Ca3MgO12Ti4 (Pm) was studied in DFT-HSE06 (remark: doubtful: the cell and its end members may not have kept one structure), where its mixing enthalpy with respect to Pnma CaTiO3 and Pnma MgTiO3 equals 16.63 meV per atom.